Computed values

Q: What does DFT-PBEsol give for the (10-10) surface of CaAgBi intermetallic (P6_3mc) (4.2 Å film)?
A: The surface formation energy is 0.8 J/m^2.

Task: estimate the DFT (LDA) result for the v_Ti (q = 0) defect in Ti2IrAl3 intermetallic (P6_3/mmc) (36-atom cell, from the pure elements) (remark: doubtful: it includes the strain energy of another functional's geometry).
Answer: ΔE_f 2.7 eV

Task: estimate the DFT-HSE06 result for the Ga_Al (q = 0) defect in CaGa3Al intermetallic (I4mm) (25-atom cell, from the pure elements) (remark: doubtful: it includes the strain energy of another functional's geometry).
Answer: ΔE_f -0.2 eV

Q: What does DD-RSH-CAM give for the Cl_i (q = 0) defect in FrIBrCl (R3m) (32-atom cell)?
A: The calculated max. energy gap near E_F is 3.056 eV, the calculated E_gap (HOMO-LUMO) is 3.056 eV, the total magnetization of the cell is 1 μ_B and the max. atomic spin moment m_s is 0.456 μ_B.

Q: What does DFT-PBEsol give for K2ThAu2Te4 (C2/m)?
A: The enthalpy of formation is -0.8 eV atom⁻¹.

Task: estimate the DFT-r2SCAN result for the (11-20) surface of V3Ru3Ga2 (R3m) (8.4 Å film).
Answer: DOS near E_F (about ±0.2 eV) 0.731 states/eV per atom

Q: What does DFT-r2SCAN give for the Ga_Zn defect (site 2 of 2) in MgRh4Zn2Ge (magnesium rhodium zinc germanide) (P4/mmm) (1 in 8)?
A: The energy of substitution is -0.7 eV.

Task: estimate the DFT-HSE06 result for RhAl3 intermetallic (P6_3/mmc).
Answer: calculated E_gap 0.0 eV

Q: What does N12 give for an ultrathin sheet of SrHI?
A: The E_vac − E_CBM is 2.3 eV.

Task: estimate the DFT-r2SCAN result for Ga4Al2AsSb5 (1 0 0) (C2) (6.4 Å film).
Answer: surface formation energy 0.7 J/m^2

Q: What does DFT-PBEsol give for the (10-10) surface of Sc3CuZn3Si2 (scandium copper zinc silicide) (P-62m) (22.1 Å film)?
A: The surface formation energy is 1.8 J/m^2.

Q: What does optB88-vdW give for Ru2GeSn (1 1 0) (P4/mmm) (8.7 Å film)?
A: The electron work function is 4.8 eV.

Q: What does DFT-PBEsol give for Pt6Ge3Si (0 1 0) (Amm2) (3.5 Å film)?
A: The calculated min. direct gap is 0.249 eV.

Q: What does SevenNet-0 (machine-learned potential) give for Ti3NSe (1 1 0) (Cmcm) (9.2 Å film)?
A: The surface formation energy is 1.6 J/m^2.

Task: estimate the PET-MAD-S 1.6 (machine-learned potential) result for Ag3Cu2Al3 (P3m1).
Answer: enthalpy of formation 0.0 eV atom⁻¹

Q: What does AM05 give for the v_H (q = 0) defect (12-fold site) in Ba2CdH6 (barium cadmium hydride) (I4/mmm) (45-atom cell)?
A: The total magnetization of the cell is 1 μ_B and the max. atomic spin moment m_s is 0.181 μ_B.

Task: estimate the r2SCAN+D3(BJ)-ATM result for Ce substituting for Ti in ramsdellite TiO2 (Pnma) (1 in 8).
Answer: energy of substitution 0.4 eV

Task: estimate the r2SCAN+SOC result for the Rh_V (q = 0) defect in V2RhC (vanadium rhodium carbide) (P6_3/mmc) (32-atom cell).
Answer: DOS near E_F (about ±0.4 eV) 0.696 states/eV per atom

Task: estimate the DFT-HSE06 result for the (100) surface of ZrSbSe (Immm) (5.6 Å film).
Answer: electron work function 3.4 eV

Task: estimate the PET-MAD-S 1.6 (machine-learned potential) result for Sc3PTe (P21/m).
Answer: Hill-averaged shear modulus G_H 43.84 GPa, E_VRH 111.1 GPa, Poisson's ratio (Voigt–Reuss–Hill average) 0.267, polycrystalline P-wave velocity 5.542 km s⁻¹, polycrystalline transverse sound velocity 3.124 km s⁻¹ and θ_D from elastic constants 371.0 K

Task: estimate the DFT-r2SCAN result for the (110) surface of Ti2VSn (P4/mmm) (9.3 Å film).
Answer: electron work function 4.5 eV

Task: estimate the DFT-HSE06 result for the (0 1 0) surface of CsRbPdS2 (cesium rubidium palladium sulfide) (Imm2) (11.0 Å film).
Answer: E_vac − E_CBM 3.0 eV

Q: What does DFT-PBEsol give for Cr2Ag2SbS6 (C2/m)?
A: The bulk modulus B_0 is 56 GPa.

Q: What does DFT-PBEsol give for ScAl5N6 (scandium aluminum nitride) (P31m)?
A: The electron band mass is 0.98 mₑ.

Q: What does PET-OMat-S (machine-learned potential) give for Nb2RhAl3 intermetallic (P6_3/mmc)?
A: The enthalpy of formation is -0.6 eV atom⁻¹.

Task: estimate the r2SCAN+D3(BJ) result for the v_Ba (q = 0) defect in Ba2MgAu4Zn3 intermetallic (P-4m2) (30-atom cell, from the pure elements).
Answer: ΔE_f 3.2 eV

Q: What does DFT-r2SCAN give for Sr substituting for Ba (site 2 of 2) in Ba3Hf2BiO9 (P-3) (1 in 9)?
A: The energy of substitution is 0.3 eV.

Task: estimate the DFT-r2SCAN result for the Pb_Al defect in Ga3AlBAs5 (Imm2) (1 in 5).
Answer: calculated max. energy gap near E_F 0.748 eV and calculated E_gap (HOMO-LUMO) 0.000 eV

Task: estimate the TM result for the Cd_Sn defect in Mn3Sn intermetallic (P6_3/mmc) (1 in 6).
Answer: DOS near E_F (about ±0.4 eV) 1.039 states/eV per atom, spin polarisation near the Fermi level 19.72 %, total magnetization of the cell 30.75 μ_B and max. atomic spin moment m_s 1.753 μ_B

Task: estimate the DFT-HSE06 result for the (001) surface of Fe3Si4 (C2/m) (13.3 Å film).
Answer: calculated E_gap 0.0 eV

Q: What does DFT-PBEsol give for the (11-20) surface of HfZrC (hafnium zirconium carbide) (P3m1) (8.2 Å film)?
A: The electron work function is 3.2 eV.

Task: estimate the DFT-HSE06 result for the (0 1 0) surface of HfZrSn intermetallic (Pnma) (9.6 Å film) (remark: doubtful: it includes the strain energy of another functional's geometry).
Answer: surface formation energy 1.7 J/m^2